Computed values

crystal	case	theory	remark	result
amorphous Si$_3$N$_4$ with 4.3×10¹⁴ cm⁻² NH$_2$ and 4.3×10¹⁴ cm⁻² NH	reaction N-H* + MoO2(acac)2 → N-MoO2(acac)* + Hacac (MoO2(acac)2 = bis(acetylacetonato)dioxomolybdenum), 2.33 nm² periodic slab model	rev-vdW-DF2//r2SCAN+rVV10	not checked against measurements; its edge-sharing tetrahedra may be unusually reactive; one patch of a glass that a learned potential made; the slab has a lower form	reaction energy (from the separated reactants to the adsorbed products) -0.67 eV; reaction energy (from the separated reactants to the separated products) -0.05 eV; desorption energy of the gaseous product 0.62 eV
CH$_3$CHC(O)CHC(a) → CH$_2$CHC(O)CHC(a) + H(a) on the Ru(0001) facet	-	optB88-vdW//rev-vdW-DF2	not checked against measurements	reaction energy (each species adsorbed separately) -0.32 eV
non-crystalline RuO$_2$ skin on Ru(0001) carrying 3.8 OH groups per nm² (native oxide of ruthenium, modelled)	reaction [C2H3O2]* + Hf(NMe2)4 → NMe2* + [C2H3O2]Hf(NMe2)3* (Hf(NMe2)4 = tetrakis(dimethylamido)hafnium) at a full inhibitor layer of acetic acid (bound by AcOH + OH* → C2H3O2* + H2O; 3.8 per nm²), 1.57 nm² periodic slab model	rev-vdW-DF2//r2SCAN+rVV10	not checked against measurements; its electronic state is in doubt; one patch of a glass that a learned potential made; other bonds change too	reaction energy (from the separated reactants to the adsorbed products) -1.28 eV
AlHBr$_2$(a) → AlHBr(a) + Br(a) on the Al-terminated (110) face of Al$_3$Ti	-	RPBE//rev-vdW-DF2	this method puts whole depositions too far uphill	reaction energy (each species adsorbed separately) 0.19 eV
surface step SiClF$_2$(ads) → SiF$_2$(ads) + Cl(ads) on CsCl-structured RuSi(110) with mixed Ru/Si termination	-	optB88-vdW//rev-vdW-DF2	not checked against measurements	reaction energy (each species adsorbed separately) 0.54 eV
reaction Ti(N(CH3)2)2* → Ti(N(CH3)2)* + N(CH3)2* on Si-terminated C54-TiSi2(111)	-	r2SCAN+rVV10//rev-vdW-DF2	this method puts whole depositions too far uphill	reaction energy (each species adsorbed separately) -0.11 eV
the reaction H2O* + F* → HF* + OH* on Cu(111)	-	r2SCAN+rVV10//rev-vdW-DF2	not checked against measurements	reaction energy (each species adsorbed separately) 0.34 eV
elementary step cyclo[CCHCH$_2$CH$_2$CHCHCHCH]* → cyclo[CCHCH$_2$CHCHCHCHCH]* + H* over Si-terminated IrSi(011) (lattice parameters b < a < c)	-	r2SCAN+rVV10//rev-vdW-DF2	not checked against measurements	reaction energy (each species adsorbed separately) -0.13 eV
the reaction Mo(NH)(CO)* → Mo(CO)* + NH* on Mo/N-terminated β-Mo2N(001)	-	r2SCAN+rVV10//rev-vdW-DF2	this method puts whole depositions too far uphill	reaction energy (each species adsorbed separately) 0.63 eV
amorphous Al2O3 with 7.2 OH per nm²	reaction [C2F3O2]* + MoO2Cl2 → Cl* + [C2F3O2]MoO2Cl* at a full inhibitor layer of CF3COOH (bound by CF3COOH + OH* → C2O2F3* + H2O; 3.6 per nm²), 1.11 nm² cell	r2SCAN+rVV10	not checked against measurements; a chelated product may be lower; one patch of a glass that a learned potential made; other bonds change too; the slab has a lower form	reaction energy (from the separated reactants to the adsorbed products) 0.28 eV
H transfer from adsorbed EtCpH to the Mo(110) surface to form adsorbed EtCp	EtCpH: 1-ethylcyclopentadiene	rev-vdW-DF2	not checked against measurements	reaction energy (each species adsorbed separately) -0.69 eV
model SiOCH: methylated a-SiO$_2$, 2.8 Si-CH$_3$ nm⁻², 1.4 OH nm⁻²	reaction AsH3 → AsH2* + H* (with the H going to the surface's O, opening one of the surface's Si-O bonds), 1.45 nm² periodic slab model	optB88-vdW//r2SCAN+rVV10	not checked against measurements; one patch of a glass that a learned potential made; the slab may have a lower form	reaction energy (from the separated reactants to the adsorbed products) 1.35 eV
dissociation step Mo(OH)Cl$_4$(a) → MoCl$_4$(a) + OH(a) on the Si-terminated (10$\bar{1}$1) slab of hexagonal MoSi$_2$	-	optB88-vdW//rev-vdW-DF2	this method puts whole depositions too far uphill; the surface itself rearranges	reaction energy (each species adsorbed separately) -0.09 eV
CNH(a) → CN(a) + H(a) on the W(110) facet	-	r2SCAN+rVV10//rev-vdW-DF2	not checked against measurements	reaction energy (each species adsorbed separately) -0.95 eV
the reaction AlH(N(CH3)2)* → AlH* + N(CH3)2* on Al/Co-terminated CoAl(110)	-	optB88-vdW//rev-vdW-DF2	this method puts whole depositions too far uphill	reaction energy (each species adsorbed separately) 0.76 eV
hydroxylated anatase TiO$_2$(001) surface with a terminal OH density of 4.7 nm⁻²	reaction O-H* + O-TiCl3* → (O)2TiCl2* + HCl (later ligand exchange; following O-H* + TiCl4 → O-TiCl3* + HCl; the grafted Ti is bonded to one O and one OH of the surface), 1.28 nm² simulation cell	HSE06-D3(BJ)//r2SCAN+rVV10	not checked against measurements	reaction energy (to the separated products) 0.33 eV; reaction energy (to the adsorbed products, before desorption) 0.05 eV; desorption energy of the gaseous product 0.28 eV
borophosphosilicate glass (Si$_{28}$B$_6$P$_4$O$_{75}$, B:P:Si = 3:2:14)	reaction B-O + H2 → B-H + H-O of one molecule with one B-O bond, for one 1.35 Å bond taken as typical, with O (linking 1 B and 1 Si at 142°) displaced from the attacked B (3-fold coordinated by O)	PBE0-D3(BJ) on r2SCAN+rVV10 geometries	the same calculation in r2SCAN+rVV10 missed its lab check on reaction energies; the glass is a bond-switching model	reaction energy (from the free gas and the empty glass, negative if favourable) 0.88 eV
the reaction CH2NH* → CH2N* + H* on Si-terminated Mo3Si(110)	-	optB88-vdW//rev-vdW-DF2	not checked against measurements	reaction energy (each species adsorbed separately) 0.20 eV
Si$_{0.5}$Ge$_{0.5}$(100)-(2×1) slab with every dimer atom bonded to a single F	etch step F(g) → F (on the site's own Si), with the surface's Ge-Si (the named bond) parted (the first reaction of F• near the Si-Ge back bond of (*Ge)2SiF2; once the site has reacted with 1 F2), one Si at the site coordinated before the step to F at 1.58 and 1.59 Å and Ge at 2.37 and 2.37 Å, 1.22 nm² simulation cell	HSE06-D3(BJ)//r2SCAN+rVV10	not checked against measurements; a structure isn't fully relaxed; its electronic state is in doubt; one random arrangement of the alloy	reaction energy (from the separated reactants to the product) -3.90 eV
reaction RhO(Cp)* → RhO* + (Cp)* on Rh(211)	-	rev-vdW-DF2	this method puts whole depositions too far uphill; a bond is so stretched that an adsorbate may be little more than its pieces	reaction energy (each species adsorbed separately) -0.07 eV
reaction NHNH* → 2 NH* on N-terminated ε-TaN(10-11)	-	RPBE//rev-vdW-DF2	not checked against measurements	reaction energy (each species adsorbed separately) -2.06 eV
otherwise H-covered Si(001)-2×1, calculated in a cell of four dimers	reaction Cl* + H* → HCl(g) (recombinative desorption) at neighbouring atoms of two dimers in one row (Si-Cl and Si-H), 1.18 nm² simulation cell	HSE06-D3(BJ)//r2SCAN+rVV10 with a CCSD(T) cluster correction	not checked against measurements	reaction energy (to the adsorbed products, before desorption) 3.18 eV
a-Ta$_2$O$_5$ with an OH site density of 4.7 sites/nm²	reaction O-H* + Ru(tmm)(CO)3 → O-Ru(CO)3(tmm·H)* (Ru(tmm)(CO)3 = tricarbonyl(trimethylenemethane)ruthenium) at a full inhibitor layer of butanethiol (bound by BuSH + OH* → C4H9S* + H2O; 3.1 per nm²), less one molecule per cell,, 1.27 nm² periodic slab model	optB88-vdW//r2SCAN+rVV10	not checked against measurements; one patch of a glass that a learned potential made; the slab has a lower form	reaction energy (from the separated reactants to the adsorbed products) -1.20 eV
*CH$_3$CH$_2$CH$_2$C → *CH$_3$CH$_2$CHC + *H on the Ni/Si-terminated NiSi(111) facet	-	r2SCAN+rVV10//rev-vdW-DF2	not checked against measurements	reaction energy (each species adsorbed separately) -0.50 eV